formula & space group & functional & computed bandgap [eV] \\
\hline
LiOH & #129 & HSE06 & 5.93 \\